Simulation summary

cubic BaAl2 intermetallic [Fd-3m, No. 227]
functional: PBEsol
lowest q = 0 optical phonon frequency ν_opt (minus sign if imaginary): 96.28 1/cm

orthorhombic Li2GeO3 (lithium metagermanate) [Cmc2_1, No. 36], +0.5% biaxial strain in the (010) plane
functional: rigid-ion Morse (force field)
lowest q = 0 optical phonon frequency ν_opt (minus sign if imaginary): 129.0 1/cm

zinc-blende HgSe [F-43m], +1.5% biaxial strain in the (001) plane, other dimensions held
functional: LDA
lowest q = 0 optical phonon frequency ν_opt (minus sign if imaginary): 121.7 1/cm

L12 Pt3In
functional: PET-MAD-S 1.6 (machine-learned potential)
lowest q = 0 optical phonon frequency ν_opt (minus sign if imaginary): 103.6 1/cm

MgInB2C2 [Pmm2]
functional: PET-OMat-S (machine-learned potential)
lowest q = 0 optical phonon frequency ν_opt (minus sign if imaginary): -86.89 1/cm

tetragonal barium metatitanate [P4mm, No. 99], +0.75% biaxial strain in the (001) plane
functional: PBE
lowest q = 0 optical phonon frequency ν_opt (minus sign if imaginary): -180.8 1/cm
average high-frequency dielectric constant: 5.915
mean long-wavelength refractive index: 2.432
optical anisotropy Δn (ne − no): -0.211
measured: unstrained BaTiO3 (P4mm): electronic permittivity 5.8 (from n squared), refractive index 2.365 (at 546 nm), size of the birefringence 0.097 (single crystal, at 450 nm)

α-tungsten silicide
functional: optB88-vdW
lowest q = 0 optical phonon frequency ν_opt (minus sign if imaginary): 240.1 1/cm

MgZr2As3Cl [P4/mmm]
functional: AM05
lowest q = 0 optical phonon frequency ν_opt (minus sign if imaginary): 44.37 1/cm

PtCo5Al2 [R-3m]
functional: PET-OMat-S (machine-learned potential)
lowest q = 0 optical phonon frequency ν_opt (minus sign if imaginary): 95.28 1/cm

Ga4Sb3P [P-43m], on the lattice of In4Sb3P
functional: r2SCAN
lowest q = 0 optical phonon frequency ν_opt (minus sign if imaginary): 71.99 1/cm

β-TaNO [P21/c], -3.6% uniaxial strain along [001], other dimensions held
functional: PBE
lowest q = 0 optical phonon frequency ν_opt (minus sign if imaginary): 127.1 1/cm

cubic Rb2AgSbCl6
functional: PBEsol
lowest q = 0 optical phonon frequency ν_opt (minus sign if imaginary): -47.41 1/cm
average high-frequency dielectric constant: 4.743
mean long-wavelength refractive index: 2.178
optical anisotropy Δn (ne − no): 0.000

GaN [Fmm2], at 1.5 GPa
functional: GFN1-xTB (tight binding)
remark: doubtful: it relaxed to a cell whose proportions differ from the given one's by over 8%
lowest q = 0 optical phonon frequency ν_opt (minus sign if imaginary): -206.9 1/cm

gamma-phosphorus(V) nitride [Imm2, No. 44], -3.6% uniaxial strain along [001], other dimensions held
functional: PBEsol
lowest q = 0 optical phonon frequency ν_opt (minus sign if imaginary): 259.8 1/cm
average high-frequency dielectric constant: 5.494
mean long-wavelength refractive index: 2.344

orthorhombic TiSi (titanium monosilicide) [Cmmm, No. 65], +2.25% shear strain between [010] and [001]
functional: LDA
lowest q = 0 optical phonon frequency ν_opt (minus sign if imaginary): 132.9 1/cm

theta-aluminum(III) oxide [C2/m, No. 12], +2.25% shear strain between [001] and [010]
functional: rigid-ion Morse (force field)
lowest q = 0 optical phonon frequency ν_opt (minus sign if imaginary): 176.5 1/cm

B2 YZn [Pm-3m, No. 221], -1% biaxial strain in the (111) plane
functional: PET-MAD-S 1.6 (machine-learned potential)
lowest q = 0 optical phonon frequency ν_opt (minus sign if imaginary): 138.7 1/cm

Ca2CdGeO5 [Pmm2]
functional: MACE-MPA-0 (machine-learned potential)
lowest q = 0 optical phonon frequency ν_opt (minus sign if imaginary): -26.87 1/cm

BaSrHfRuO6 [F-43m]
functional: MACE-MPA-0 (machine-learned potential)
lowest q = 0 optical phonon frequency ν_opt (minus sign if imaginary): -38.02 1/cm

WSSe, nanosheet, -1% biaxial strain in its plane
functional: PBE
lowest q = 0 optical phonon frequency ν_opt (minus sign if imaginary): 189.9 1/cm

tetragonal ordered ZnS0.5Te0.5 [P-4m2, No. 115], -0.75% biaxial strain in the (110) plane
functional: Stillinger-Weber (force field)
lowest q = 0 optical phonon frequency ν_opt (minus sign if imaginary): 121.2 1/cm

orthorhombic HfTiMo2N4 (hafnium titanium molybdenum nitride) [Pmm2, No. 25]
functional: SevenNet-0 (machine-learned potential)
lowest q = 0 optical phonon frequency ν_opt (minus sign if imaginary): 73.29 1/cm

TiNbC [P3m1]
functional: SevenNet-0 (machine-learned potential)
lowest q = 0 optical phonon frequency ν_opt (minus sign if imaginary): 207.8 1/cm

orthorhombic Nb8C3N5 [Pmmm, No. 47]
functional: PET-MAD-S 1.6 (machine-learned potential)
lowest q = 0 optical phonon frequency ν_opt (minus sign if imaginary): -82.71 1/cm